compound & case & functional & remark & adsorption energy difference from the bare surface (positive if weaker) [eV] \\
\hline
Rh(cyclo[CCH$_{2}$CH$_{2}$CHCHCH$_{2}$CH$_{2}$CH])* on Rh(211) precovered by O (15.0 per nm²) & supercell area of 1.07 nm² & rev-vdW-DF2 & this method missed its lab check on clean surfaces; the surface itself rearranges; the search may have missed a lower arrangement of the layer; the clean surface was searched harder than the layer & 1.53 \\
Si$_{2}$H$_{6}$ on Co/Si-terminated CoSi(100) in the presence of preadsorbed PF$_{3}$ (4.3 × 10¹⁴ cm⁻²) & supercell area of 1.17 nm² & RPBE//rev-vdW-DF2 & the same calculation in rev-vdW-DF2 missed its lab check on clean surfaces; an adsorbed state may be short-lived; it may split as it lands & 1.37 \\